## alpha-quartz germania in P3_121, No. 152, +3% (0001) biaxial strain
r²SCAN results
cell length a: 5.138 Å
lattice constant c: 5.597 Å
density ρ: 4.074 g/cm³
average nearest-neighbor distance: 1.744 Å
min. O–1NN distance: 1.744 Å
d_max from O to its first coordination shell: 1.748 Å
expt.: unstrained GeO2 (trigonal, P3121): density 4.21 g/cm³; unstrained GeO2 (α, quartz type (C8), P3121): a = 4.99, c = 5.65 Å